compound & space group & method & remark & result & measured \\
\hline
vacancy-ordered double perovskite Cs₂PtI₆ & - & r2SCAN and r2SCAN+rVV10 & - & optical permittivity ε_opt 5.22; phonon contribution to the static permittivity 2.18; refr. index 2.28; refractive index anisotropy (Δn) 0.000; R (below E_g) 0.153; α_el 50.7 Å³ per formula unit & - \\
orthorhombic NaIO₃ & Pnma & DFT (r2SCAN) & - & optical permittivity ε_opt 3.21; phonon contribution to the static permittivity 8.38; refr. index 1.79; refractive index anisotropy (Δn) 0.169; R (below E_g) 0.080; α_el 7.48 Å³ per formula unit & refractive index 1.74 (orthorhombic, at 589 nm, greatest principal value) \\
C12H6N2O4Pb & Pmn21 & hybrid DFT (HSE06) & - & optical permittivity ε_opt 3.53; refr. index 1.88; refractive index anisotropy (Δn) 0.557; R (below E_g) 0.093; α_el 28.0 Å³ per formula unit & - \\
monoclinic MgGe₂O₅ & C2/c & DFT (r2SCAN) & has imaginary modes & optical permittivity ε_opt 3.47; refr. index 1.86; refractive index anisotropy (Δn) 0.041; R (below E_g) 0.091; α_el 9.11 Å³ per formula unit; highest polar longitudinal optical phonon frequency 909 1/cm & - \\